RPBE//r2SCAN+rVV10 gives the reaction O-InMe2* → O-In(CH2)* + CH4 (hydrogen transfer between ligands; following O-H* + InMe3 → O-InMe2* + CH4; the grafted In is bonded to one O and one OH of the surface) on hydroxylated bixbyite In2O3(111), OH_br density = 3.4 nm⁻² (br = bridging) (1.78 nm² cell) (remark: not checked against measurements; charge probably enters the slab's conduction band, so it's sensitive to the k-mesh and method) a ΔE_rxn (separated products) of 1.11 eV, a ΔE(ads. products), pre-desorption reaction energy of 1.25 eV and a desorption energy of the gaseous product of -0.13 eV. rev-vdW-DF2 predicts that the reaction AlH(hfac)* → AlH* + hfac* on Al/Cu-terminated θ-CuAl2(101) (hfac: hexafluoroacetylacetonate) (remark: this method puts whole depositions too far uphill; the surface itself rearranges) has a reaction energy at infinite separation of the adsorbed species of 0.92 eV. rev-vdW-DF2//r2SCAN+rVV10 predicts that the etch step (*Ge)SiF3 → *GeF + SiF2(g) (SiF2 leaving) on Ge(111), with one H on each top Ge atom (1.25 nm² cell) (remark: r2SCAN+rVV10 missed its lab check on desorption) has a ΔE_rxn (to separated products) of 2.68 eV and a desorption energy of the gas-phase product of 0.33 eV. r2SCAN+rVV10//rev-vdW-DF2 predicts that the reaction HCOOH* → COOH* + H* on Ru(0001) precovered with 2.9 PF3 per nm² (1.02 nm² cell) (remark: not checked against measurements) has a reaction energy at infinite separation of the adsorbed species of -0.72 eV. optB88-vdW//rev-vdW-DF2 gives the F-transfer step from adsorbed IrF5 to the Ir(100) surface, IrF5* → IrF4* + F* (remark: this method puts whole depositions too far uphill) a reaction energy at infinite separation of the adsorbed species of -0.51 eV. rev-vdW-DF2 predicts that the H-transfer step from adsorbed CH2CHCH2 to the Rh(100) surface, CH2CHCH2* → CH2CHCH* + H* (remark: not checked against measurements) has a reaction energy at infinite separation of the adsorbed species of -0.13 eV. r2SCAN+rVV10 predicts that the etch step *TaF2 + *F → TaF3(g) (the Ta is an adatom, and takes F from the terrace) on Ta(110) with a terrace F coverage of 7.3 nm⁻² (1.23 nm² cell) (remark: not checked against measurements; a structure isn't fully relaxed) has a reaction energy including product desorption of 4.30 eV, a product desorption energy of 3.48 eV and a product desorption energy, starting from its lowest-energy adsorption mode found of 3.60 eV. PBE0-D3(BJ) on r2SCAN+rVV10 geometries gives the reaction Si-C + HBr → Si-Br + H-C of one molecule with one Si-C bond in amorphous SiOCN with 11% H (modelled as Si40O40N18C10H14) (lowest found in a search over such bonds) (remark: the same calculation in r2SCAN+rVV10 missed its lab check on reaction energies; the glass is a bond-switching model) a reaction energy ΔE referenced to the isolated molecule and the bare glass, negative if favorable of -2.89 eV.